DFT results

formula & symmetry & functional & elastic tensor component C11 [GPa] & elastic tensor component C12 [GPa] & elastic tensor component C13 [GPa] & elastic tensor component C33 [GPa] & elastic tensor component C44 [GPa] & elastic tensor component C66 [GPa] \\
\hline
LaMg2SnN & P4/mmm, no. 123 & r²SCAN & 121 & 70.1 & 35.5 & 174 & 56.7 & 91.7 \\